{"formula": "GaP₂O₆F", "sg": "C2/c, #15", "case": "(101̄)-oriented surface, terminated by PO over GaO₄F, from the bulk band edges", "xc": "DFT-HSE06", "ionization potential [eV]": 11.3}
{"formula": "K₄Ge(P₂S₆)₂", "sg": "C2/c, #15", "case": "(110)-oriented surface, terminated by S over K and 2 S, from the bulk band edges", "xc": "DFT-HSE06", "ionization potential [eV]": 6.0}
{"formula": "antifluorite dimagnesium carbide", "case": "(331)-oriented surface, terminated by Mg over C, from the bulk band edges", "xc": "DFT-r2SCAN", "ionization potential [eV]": 3.8}
{"formula": "strontianite (strontium carbonate)", "case": "(100)-oriented surface, terminated by CO₃ over 2 Sr, from the bulk band edges", "xc": "DFT-r2SCAN", "ionization potential [eV]": 6.3}